Ta9V3Nb2 (P1) / PET-OMat-S (machine-learned potential) / ΔHf 0.04 eV atom⁻¹
ordered Hg0.6Zn0.4Te (Imm2), (100) surface, 4.5 Å film / optB88-vdW / ionization potential 5.26 eV
Cd4Zn2S3Te3 (P3m1), Hg substituting for Cd (site 2 of 4), 1 in 12 / r²SCAN / substitutional energy 1.08 eV
YAg2Al (Fm-3m), (110) surface, 7.1 Å film / PBEsol / electron work function 3.75 eV
Mg2ScTi3S8 (R-3m), Se_S (next to 1 Mg and 3 Ti), 1 in 16 / r²SCAN / substitutional energy 0.47 eV
Sr2In3 (Fdd2), V_In^× (10-fold site), 30-atom cell, In-rich / HSE06 (remark: doubtful: it includes the strain energy of another functional's geometry) / formation energy 0.91 eV
Hf4GaAlN2 (Amm2) / PBEsol / D(E) averaged from about 0.4 eV below to about 0.4 eV above EF 0.315 states/eV per atom
CaPt4Ge2 (P42/mnm), (001) surface, 7.9 Å film / r²SCAN+SOC (remark: doubtful: it includes the strain energy of another functional's geometry) / surface energy per unit area 1.45 J/m^2